{"compound": "Ag₂NpBr₆", "space_group": "P3̄1m, no. 162", "method": "HSE06", "calculated bandgap [eV]": 2.22}
{"compound": "V₁₄FeRu", "space_group": "P4/mmm, no. 123", "method": "r2SCAN + spin-orbit coupling", "anisotropy constant K [MJ/m³]": -0.087, "MCA energy [meV per magnetic atom]": -0.038}